adsorbate-free AlN(10-10), ordered monolayer of the sulfonic acid C12H26O3S (R-SO3H → RSO3* + H*, R = dodecyl, H* on a surface anion), 2.59 molecules per nm², 2 per cell / BEEF-vdW on rev-vdW-DF2 geometries (remark: not checked against measurements) / reaction energy per molecule (from the uncoated surface and the gas, negative if favourable): -5.44 eV
amorphous In-Zn-O with In:Zn = 2:1, O atom (bonded to 2 In and 2 Zn; 3.09 Å from the defect) at an O vacancy with one H 3.7 Å away (charge -1; as H on metal; the missing O was bonded to 1 In and 2 Zn; the metals nearest to the vacant site are Zn at 1.7 Å, In at 1.8 Å, Zn at 1.8 Å, Zn at 3.0 Å and In at 3.4 Å) / LAK on r²SCAN geometries (remark: such values missed their lab check; a learned potential made the glass; it may ionize in a larger cell; metals trap two of the electrons, and in HSE06 such forms are almost never as stable as charge +1) / quadrupole coupling C_Q of ¹⁷O: 4.29 MHz
hafnium dioxide, primary Hf recoil, monoclinic baddeleyite structure, axes a < b < c, β = 99°, bonded to 7 O, 192-atom cell at 0 K, kicked about 3° off [-100], 46° from pointing at a bonded neighbour, on a line that passes 0.9 Å from the O atom 3.4 Å ahead, one trajectory after a recoil of 46.9 eV / HSE06 on r²SCAN geometries (remark: not checked against measurements) / energy stored in the relaxed damage: 12.08 eV
Co substituting for Al at the Σ5 (210)[001] symmetric tilt grain boundary in CsCl-type NiAl, 1.36 solute atoms per nm² / LDA + Landauer transport (remark: the same calculation in r2SCAN missed its lab check on pure metals' clean boundaries; what a magnetic solute adds depends strongly on the functional; the functionals differ on the solute's moment; may not be converged) / specific resistance added to the clean boundary's: 0.098 fΩ m² / specific resistance: 0.872 fΩ m² / mean electron reflection probability: 47.2 % / Landauer conductance per area: 0.5412 ×10¹⁵ S/m²
surface reaction Ir(CH<sub>2</sub>CHCH<sub>2</sub>)(CO)<sub>3</sub>(ads) → Ir(CO)<sub>3</sub>(ads) + CH<sub>2</sub>CHCH<sub>2</sub>(ads) on CO-covered Ir(111) (5.6 CO per nm²), 1.61 nm² cell / rev-vdW-DF2 (remark: this method missed its lab check on clean surfaces' barriers; a bond is so stretched that an adsorbate may be little more than its pieces; a ligand is bound by another atom than usual; an adsorbed state may be short-lived; the barrier may be far too high, as the path may not begin at the reactant's lowest pose) / activation barrier from the adsorbed reactant: 1.18 eV
isolated Au adatom on fully H-terminated diamond(111), one H per top C atom / r²SCAN+rVV10 (remark: this method missed its lab check on barriers; a barrier under about 0.01 eV isn't resolved; the search for paths was incomplete) / hopping diffusion barrier in the easiest direction: 0.006 eV
CH2CH2I adsorbed on Ru(0001) precovered with 2.9 CH2CHCH2 per nm², 1.02 nm² cell / r²SCAN+rVV10//rev-vdW-DF2 (remark: the same calculation in rev-vdW-DF2 missed its lab check on clean surfaces; an adsorbed state may be short-lived) / formation energy (against CH4(g), HI(g) and H2(g)): 0.91 eV
Rh (Fm-3m), randomly placed Ge atoms on Rh sites, 2.9 per 100 lattice sites, atoms at rest, averaged over directions / r²SCAN + Kubo-Greenwood on PBEsol geometries / residual resistivity: 10.0 μΩ cm / residual resistivity per defect concentration: 3.5 μΩ cm per % of sites
amorphous In-Ga-O with In:Ga = 1:2, O atom (bonded to 2 In and 1 Ga; 2.71 Å from the defect) at an O vacancy holding one H (charge -1; as H on metal; the missing O was bonded to 3 In and 1 Ga; nearest metals Ga at 1.8 Å, In at 2.2 Å, In at 2.4 Å, In at 2.7 Å and Ga at 2.8 Å) / r²SCAN (remark: not checked against measurements; a learned potential made the glass; metals trap two of the electrons, and in HSE06 such forms are almost never as stable as charge +1; includes a lasting rearrangement of the glass; without the cell's charged background, about 0.2 eV higher per unit of positive charge; with the core hole its sign may differ) / initial-state O 1s binding-energy shift (relative to its element's mean in the defect-free film): -0.18 eV / initial-state O 1s binding-energy shift (relative to the same atom without the defect): -0.05 eV
the reaction N2H4* → 2 NH2* on Mo(321) precovered with 6.3 Br per nm², 1.11 nm² cell / optB88-vdW//rev-vdW-DF2 (remark: the same calculation in rev-vdW-DF2 missed its lab check on clean surfaces' barriers) / activation barrier from the adsorbed reactant: 0.52 eV / reverse activation barrier from the separately adsorbed products: 3.27 eV / energy of the transition state less that on the clean surface, both relative to the gas: 0.71 eV
EtOH adsorbed on a free monolayer of MoSe2, coverage 0.66 per nm², intact / HSE06-D3//r²SCAN+rVV10 (remark: not checked against measurements) / adsorption energy (negative if bound): -0.36 eV
β-Si<sub>3</sub>N<sub>4</sub>(10-10) with NH<sub>2</sub> and NH coverages of 4.5 and 4.5 nm⁻², band of the symmetric N-H stretch of hydrogen-bonded NH2 bonded to Si (one mode per cell) at the reacting site after the step N-H* + SiMe3(NMe2) → N-SiMe3* + HNMe2, 1.3 nm² cell / rev-vdW-DF2 (remark: such values missed their lab check in r2SCAN+rVV10; the product may have lower forms) / harmonic wavenumber: 3313 cm-1
amorphous In-Ga-Zn oxide (In:Ga:Zn = 1:3:2), O atom (bonded to 1 In, 1 Ga and 1 Zn; 2.62 Å from the defect) at an O vacancy (charge +2; the missing O was bonded to 1 In, 1 Ga and 2 Zn; nearest metals Ga at 1.9 Å, Zn at 2.3 Å, Zn at 2.3 Å, In at 2.8 Å and Zn at 3.4 Å) / LAK on r²SCAN geometries (remark: such values missed their lab check; a learned potential made the glass) / quadrupole coupling C_Q of ¹⁷O: 4.95 MHz
reaction Ti(N(CH3)2)3Cp(g) + 4 SiH2I2(g) → TiSi2(s) + CpH(g) + 2 SiI4(g) + 3 CH3NCH2(g) + 5 H2(g) / RPBE//rev-vdW-DF2 (remark: this method missed its lab check, putting depositions too far uphill) / electronic reaction energy: 3.33 eV / reaction free energy with each gas at 1 bar (200 °C): -0.79 eV / reaction free energy with each gas at 1 bar (300 °C): -1.53 eV / reaction free energy with each gas at 1 bar (400 °C): -2.26 eV
the reaction MoOCl4* + SiCl3* → MoOCl3* + SiCl4* on Si-terminated Mo5Si3(110) / harmonic transition-state theory on rev-vdW-DF2 (remark: this method missed its lab check on barriers; the barrier may be too low, as DFT didn't follow the whole path; a much lower path may exist) / log10 of the forward rate constant in s⁻¹ (200 °C, per site at unit coverages): -0.6 / log10 of the forward rate constant in s⁻¹ (300 °C, per site at unit coverages): 1.7 / log10 of the forward rate constant in s⁻¹ (400 °C, per site at unit coverages): 3.3
cubic yttrium(III) oxide (Ia-3), silicon-on-yttrium substitution (Si<sub>Y</sub>), on the Y site with 6 O neighbours at a mean 2.28 Å, net spin 1 μB at charge 0 and 0 μB at charge -1, in a metastable form at charge -1 / DD-r²SCAN (remark: one charge is never the lowest (negative U); a lower electronic state was found; the host also self-traps holes; such values missed their lab check) / vertical emission energy if radiative (hole capture at charge -1): 5.47 eV
overlayer of HfO<sub>2</sub> on (001)-oriented InAs terminated by indium atoms, As atom (bonded to 1 Si at 2.42 Å and 3 In at 2.67 to 2.74 Å; bonded to the added Si; 1.9 Å into the InAs from the interface) at an In dangling bond (backed by two As and one O) with Si in place of the In (charge +1; spin moment 1 μB; 0.1 Å into the InAs from the interface) in a stack / PBEsol ΔSCF on HSE06 geometries (remark: atoms' shifts narrowly missed their lab check; one small model of the interface; the mean of any spin-split line) / core-level As 3d binding-energy shift (relative to the mean line inside the InAs without the defect): 0.29 eV
oxidation of the Si-Si linkage in Si(SiH<sub>3</sub>)(OH)<sub>2</sub>-SiH<sub>3</sub> (a molecular model of silicon) in aqueous media with H<sub>2</sub>O<sub>2</sub> as the oxidant, 4 further explicit waters, etchant at 1 mol/L, multistep oxidation / ωB97M-V/SMD//B3LYP-D4 (remark: this method missed its lab check) / Gibbs energy barrier at 25 °C (largest rise from the reactants or any minimum reached first): 89.3 kJ/mol / log10 of the Eyring rate per bond in s⁻¹ (25 °C, 1 mol/L of etchant): -2.9 / log10 of the second-order Eyring rate constant per bond in L mol⁻¹ s⁻¹ (25 °C, dilute limit): -2.9
ZrSi2 (Cmcm), S migration by the interstitial mechanism, at rest S takes a site of Si and pushes that atom out, in the fastest direction, along [100] / PBEsol + harmonic transition-state theory on rescaled r²SCAN geometries and vibrations (remark: not checked against measurements; one saddle of the network is mostly a move of host atoms, with an assumed prefactor; most of the impurity would be trapped at vacancies, so a measured diffusivity would be lower) / log10 of the diffusivity in m²/s (100 °C): -21.2 / log10 of the diffusivity in m²/s (400 °C): -14.8 / log10 of the diffusivity in m²/s (800 °C): -11.9 / activation energy of diffusion (Arrhenius slope at 400 °C): 1.05 eV / log10 of the diffusion prefactor D0 in m²/s (400 °C): -6.9
amorphous mixed oxide of indium, gallium and zinc in the atomic proportions 10:1:1, O atom (bonded to 2 In, 1 Ga and 1 Zn; 3.93 Å from the defect) at interstitial H (charge +1; as a hydroxyl; nearest metals In at 2.6 Å, In at 2.6 Å, Zn at 2.7 Å, In at 2.8 Å and In at 3.3 Å) / r²SCAN (remark: such values missed their lab check; a learned potential made the glass) / quadrupole coupling C_Q of ¹⁷O: -3.40 MHz / field-gradient asymmetry η: 0.11
amorphous mixed oxide of indium, gallium and zinc in the atomic proportions 1:2:1, O atom (bonded to 2 Ga and 1 Zn; 2.92 Å from the defect) at an O vacancy (charge 0; the missing O was bonded to 1 In and 3 Ga; nearest metals Ga at 1.4 Å, In at 2.0 Å, Ga at 2.3 Å, Ga at 2.6 Å and Ga at 3.5 Å) / r²SCAN (remark: such values missed their lab check; a learned potential made the glass) / quadrupole coupling C_Q of ¹⁷O: 5.69 MHz / field-gradient asymmetry η: 0.22
amorphous mixed oxide of indium, gallium and zinc in the atomic proportions 1:4:1, O atom (neighbours Ga at 1.86 Å (which has 4 O), Ga at 1.88 Å (4 O), Ga at 1.89 Å (5 O)), defect-free, quenched sample 4, 1 eV broadening, energy scale calibrated to ZnO's measured peak / LAK with a full core hole on r²SCAN geometries (remark: not checked against measurements; a learned potential made the glass) / peak cross-section of the O K-edge absorption (1st of 2 peaks): 1.03 Mb / peak cross-section of the O K-edge absorption (2nd of 2 peaks): 0.95 Mb
magnesium monoxide, carbon-on-oxygen substitution (C<sub>O</sub>), charge +4, C3v symmetry, local vibrational mode: the highest of 2 / RPBE at r²SCAN's lattice (remark: its lab check passed, but had no case like this) / harmonic wavenumber: 929 cm-1
bilayer of GaSe-type Ga2SeTe (Se-Ga-Ga-Te from the bottom) on SnSe2 sliding from AbC AccA to AbC BaaB stacking, sites lettered from the bottom, anions in capitals, strained to a common lattice / optB86b-vdW (remark: not checked against measurements; rough, as the gap is nearly or fully closed; sensitive to the choice of valence shells) / interlayer binding energy (in AbC AccA stacking): 19.29 meV/Å² / sliding barrier (out of AbC AccA stacking): 18.19 meV per unit cell / sliding barrier per area (out of AbC AccA stacking): 1.393 meV/Å² / sliding barrier (out of AbC BaaB stacking): 18.14 meV per unit cell / peak interlayer shear stress (out of AbC AccA stacking): 296 MPa
amorphous Al<sub>2</sub>O<sub>3</sub>/amorphous InGa<sub>3</sub>Zn<sub>2</sub>O<sub>8</sub> heterostructure, O atom (bonded to 3 Al at 1.77 to 1.86 Å; 3.3 Å from the defect's centre; 2.4 Å into the amorphous Al2O3 from the interface) at an O vacancy with added 2 H (charge +2; 0.9 Å into the amorphous InGa3Zn2O8 from the interface) in a stack / PBEsol ΔSCF on HSE06 geometries (remark: atoms' shifts narrowly missed their lab check; one small model of the interface; includes a wider rearrangement of the stack) / core-level O 1s binding-energy shift (relative to the mean line inside the amorphous Al2O3 without the defect): 1.25 eV / initial-state part of the O 1s shift (relative to the mean line inside the amorphous Al2O3 without the defect): 1.17 eV / final-state (screening) part of the O 1s shift (relative to the mean line inside the amorphous Al2O3 without the defect): 0.08 eV
InAl3As4 (P-43m), Nb on In's site, an ordered alloy / DD-RSH-CAM (remark: less sure for a partly filled d or f shell) / transition level above valence band (+1/0): 0.61 eV / transition level below conduction band (+1/0): 1.65 eV
wurtzite cadmium(II) selenide, iodine-on-selenium substitution (I<sub>Se</sub>), with the pure elements as reservoirs / HSE (remark: not checked against measurements) / formation energy with Fermi level in mid gap: 0.08 eV / most stable charge with Fermi level in mid gap: 1 e / formation energy with Fermi level at valence band top (charge +1): -0.71 eV
rutile germanium oxide (P4<sub>2</sub>/mnm), silicon-aluminum pair (Si<sub>Ge</sub>–Al<sub>Ge</sub>), charge 0, spin 1/2, about Cs symmetry, nucleus: O with 2 Ge at 1.85 to 1.87 Å and 1 Al at 1.91 Å, 2.7 Å from the atom with the most spin, mean of 2 alike / HSE / isotropic ¹⁷O hyperfine coupling a: -4.50 MHz / axial ¹⁷O hyperfine coupling b (A∥ = a + 2b): -4.75 MHz / quadrupole coupling eQVzz/h of ¹⁷O: 6.88 MHz / field-gradient asymmetry η: 0.35 / net spin on the atom (in its Voronoi cell): 0.025 electrons / net s spin on the atom (in its PAW sphere): 0.001 electrons
Ru(CO)4 adsorbed on Ru/Si-terminated CsCl-type RuSi(110) precovered with 4.1 CO per nm², 0.97 nm² cell / rev-vdW-DF2 (remark: it may split as it lands) / shortest bond from adsorbate Ru to surface Si: 2.46 Å / shortest bond from adsorbate Ru to surface Ru: 2.89 Å / shortest bond from adsorbate C to surface Ru: 2.09 Å / longest Ru-C bond length within the adsorbate: 2.14 Å / longest C-O bond length within the adsorbate: 1.17 Å
exchange reaction ReF<sub>6</sub>(g) + BCl<sub>3</sub>(g) → ReClF<sub>5</sub>(g) + BCl<sub>2</sub>F(g) / transition-state theory with Eckart tunneling on ωB97M-V//ωB97X-D3(BJ) (remark: not checked against measurements; strong spin-orbit coupling is left out) / log10 of the reaction probability per collision (100 °C, high-pressure limit): -16.6 / log10 of the reaction probability per collision (200 °C, high-pressure limit): -14.2 / log10 of the reaction probability per collision (300 °C, high-pressure limit): -12.6 / log10 of the reaction probability per collision (400 °C, high-pressure limit): -11.5
Si(111) surface with each topmost Si atom bonded to one Br atom, etch step (*Si)3SiBr + MeOH(g) → (*Si)3Si(OCH3) + HBr(g) (MeOH replacing Br), 1.15 nm² cell / HSE06-D3(BJ)//r²SCAN+rVV10 with a CCSD(T) cluster correction (remark: not checked against measurements) / adsorption energy before reaction (negative if bound): -0.22 eV / reaction energy (from the separated reactants to the separated products): 0.13 eV / reaction energy (from the separated reactants to the adsorbed products, before desorption): -0.09 eV / desorption energy of the gaseous product: 0.22 eV
4H-SiC (P63mc) with a substitutional Mg concentration of 3.0×10²¹/cm³ (6.25% of Si lattice sites), periodic array of neutral dopants, site beside 4 C (quasi-cubic), at the undoped r2SCAN lattice, site symmetry 3m, no spin-orbit coupling / TASK on r²SCAN geometries (remark: not checked against measurements; another form is close in energy, and other methods may prefer it; one dopant per cell can't show mixed charge states) / number of free carriers per dopant in the host's bands: 0.00